Calculated properties

Compound  System  Theory  Remark  Molecular adsorption energy (negative if bound) [eV]
amorphous SiO2 film surface with an areal OH density of 4.1/nm²  Si(NCO)4 adsorbed on a full inhibitor layer of (dimethylamino)trimethylsilane (bound by SiMe3(NMe2) + H* → SiC3H9* + C2H7N; 2.8 per nm²), in-plane cell area 1.45 nm²  r2SCAN+rVV10  not checked against measurements; one patch of a glass that a learned potential made; the slab has a lower form  -0.79
bare Mo(110)  tris(tert-butoxy)(hydroxy)silane adsorbed on a full inhibitor layer of (dimethylamino)trimethylsilane (bound by SiMe3(NMe2) → SiC5H14N* + ½ H2; 2.0 per nm²), 1.54 nm² cell  optB88-vdW//r2SCAN+rVV10  not checked against measurements  -0.99
clean Cu(111)  H2O adsorbed on a full inhibitor layer of thiophene (bound by thiophene → C4H3S* + ½ H2; 4.7 per nm²), in-plane cell area 1.48 nm²  RPBE//r2SCAN+rVV10  r2SCAN+rVV10 missed its lab check on layers' densities and losses; includes a rearrangement of the surface; the reference surface relaxed to a lower form  0.04
a-MoO3 (4.1 OH nm⁻²), modelling the native oxide of molybdenum, bearing the surface product of O-H* + MoF6 → O-MoF5* + HF  H2 adsorbed, in-plane cell area 1.46 nm²  HSE06-D3(BJ)//r2SCAN+rVV10  not checked against measurements; one patch of a glass that a learned potential made; the precursor's own reaction is doubtful  -0.08
a-HfO2 (6.7 OH/nm²) bearing O-MoO2Br* from O-H* + MoO2Br2 → O-MoO2Br* + HBr  H2 adsorbed, in-plane cell area 1.19 nm²  optB88-vdW//r2SCAN+rVV10  not checked against measurements; one patch of a glass that a learned potential made  -0.15
(0001)-oriented AlN (uppermost Al sites ¾ NH2, ¼ NH3) with N-bound MoO2Br left by HBr elimination between MoO2Br2 and a surface N-H group  H2 adsorbed, in-plane cell area 1.00 nm²  rev-vdW-DF2//r2SCAN+rVV10  not checked against measurements; the polar slab has an unscreened field; the precursor's own reaction is doubtful  -0.08
pristine (100) surface of TiN  bis(ethylcyclopentadienyl)ruthenium adsorbed on a full inhibitor layer of benzaldehyde (bound by benzaldehyde → benzaldehyde*; 2.2 per nm²), in-plane cell area 1.78 nm²  r2SCAN+rVV10  not checked against measurements  -0.88
clean W(110)  tetraisopropoxohafnium adsorbed on a full inhibitor layer of butanethiol (bound by BuSH → C4H9S* + ½ H2; 6.1 per nm²), less one molecule per cell,, in-plane cell area 1.48 nm²  rev-vdW-DF2//r2SCAN+rVV10  not checked against measurements; the reference layer relaxed to a lower form  -0.65